DFT results

Crystal, Symmetry, System, Theory, Result
trigonal Sn2S3Se, P3m1, +0.75% biaxial strain in the (0001) plane, DFT-LDA, calculated band gap Eg 0.50 eV
B20 nickel monosilicide, P213, -1.2% biaxial strain in the (001) plane, DFT (PBEsol), electronic density of states near the Fermi level (within about 0.2 eV) 0.327 states/eV per atom; total energy per atom referenced to zero strain 1.837 meV atom⁻¹; average in-plane stress (tensile positive) -1.967 GPa